First-principles data

We ran r²SCAN on In3P2As in C222, no. 21 and found that its mean electron mass is 0.05 m_e.